DFT results

r2SCAN+U gives Cu$_{7}$PdO$_{6}$ (copper palladium oxide) (No. 12) a computed E$_{gap}$ of 0.68 eV. r2SCAN+rVV10 predicts that ordered Bi$_{2}$Te$_{0.5}$S$_{2.5}$ (No. 12) has a volume per atom of 29.6 Å³ per atom. r²SCAN gives Gd2W2O9 (P21/c) an enthalpy of formation of -2.98 eV/atom. In the lab, Gd2W2O9 (P21/c) shows a formation enthalpy of -3795 kJ/mol (298 K). r²SCAN predicts that BaO (barium oxide) (No. 38) has an enthalpy of formation of -2.49 eV/atom. Experiment gives BaO (NaCl type, Fm-3m) a formation enthalpy of -553.5 kJ/mol, or -2.868 eV/atom (298 K). r²SCAN gives U2Co2Al (Immm) a max. atomic moment of 1.49 μ_B, a magnetic polarization J of 0.00 T and a Fermi-level spin polarization magnitude of 0.00 %. r²SCAN gives Sc2MgFeRh2 (P-3m1) an enthalpy of formation of -0.54 eV/atom. r²SCAN gives intermetallic CsPbBi (No. 62) an enthalpy of formation of -0.39 eV/atom. r²SCAN predicts that Ag$_{2}$O$_{3}$ (silver oxide) (No. 43) has a ρ of 7.00 g/cm^3 and an E$_{coh}$ of 2.90 eV/atom. Experiment gives it a density of 7.084 g/cm³. r²SCAN gives B20 MnGe a ρ of 7.40 g/cm^3, an E$_{coh}$ of 3.62 eV/atom and a DOS at the Fermi level of 0.409 per eV per atom. the learned potential PET-MAD, at its own relaxed structure and not DFT's predicts that Ag$_{5}$Ge$_{4}$ (silver germanide) (No. 51) has a MLIP-relaxed volume of 19.66 Å³ per atom, a formation energy ΔE$_{f}$ with structures relaxed and evaluated by a machine-learned interatomic potential of 0.136 eV/atom and a MLIP energy above competing phases (MLIP-relaxed structures) of 136 meV/atom. r²SCAN predicts that the (20-21) surface plane of VO (vanadium oxide) (No. 194) has a surface energy per unit area of 1.90 J m-2. r2SCAN+U gives NiPd$_{2}$O$_{3}$ (nickel palladium oxide) (No. 8) a ρ of 7.72 g/cm^3, an energy above the convex hull of competing phases of 113 meV/atom and a DOS at the Fermi level of 0.26 per eV per atom. r2SCAN+rVV10 gives HfLaSbO$_{5}$ (No. 14) a computed direct band gap of 3.27 eV. r²SCAN gives Li$_{4}$CaF$_{6}$ (lithium calcium fluoride) (No. 123) an enthalpy of formation of -3.39 eV/atom. r²SCAN gives Fe4AlGeO8 (P213) a bulk elastic modulus of 200 GPa. GGA-PBEsol gives Ru$_{3}$CoV$_{2}$GeAs (No. 25) a total magnetic moment per atom of 0.50 μB per atom.